Crystal, Symmetry, Functional, Energy relative to the P-4m2 structure [meV/atom]
M-O₄TaY, -, MACE-MPA-0 (machine-learned potential), -227.8
O₄ScTa, "C2/c, no. 15", PBE, -91.85
CdZnSe2, P3m1, Stillinger-Weber (force field), 5.67
HfO₄Sn, "I4₁/a, no. 88", PBE, -16.28
AlTaO4, C2/c, PBEsol, -151.9